Computed values

At the r2SCAN+SOC level, Zr₂GaC in R3m shows a DOS within ~0.4 eV of EF of 0.375 states/eV per atom.
At the DFT-HSE06 level, a sheet of Tl2ZrBr6 in R-3 (2 layers) shows a calculated minimum direct band gap of 3.732 eV.
At the DFT-PBEsol level, the (001) surface of Fe5Co6Si in Immm (5.9 Å film) shows an avg. NN distance rNN of 2.361 Å, a z_max − z_min of the slab's atomic positions of 4.031 Å and a shortest interatomic distance of 2.299 Å.
According to DFT-r2SCAN, a neutral N vacancy defect (next to 3 Nb and 3 Ti) in Ti₂Nb₃CN₄ in P6̄m2 (40-atom supercell) has an average outward displacement of the defect's nearest neighbors of 0.054 Å and a maximum host-atom displacement of 0.128 Å.
According to r2SCAN+rVV10, a neutral O vacancy defect in Rb₄IrO₄ in C2/m (36-atom supercell) has a total spin moment per cell of 8 μ_B and a maximum local spin moment of 1.318 μ_B.
According to DFT-r2SCAN, K₂NbCl₆ in P4/mnc has a DOS within ~0.4 eV of EF of 0.807 states/eV per atom.
According to vdW-DF3-opt1, Ga substituting for Sb in SrAgCu₂Sb₂ in P3̄m1 (1 out of 8) has a DOS within ~0.4 eV of EF of 0.378 states/eV per atom.
At the DFT-r2SCAN level, Y₅NiAu₄(110) surface in P4/mmm (7.5 Å thick) shows a work function Φ of 3.27 eV.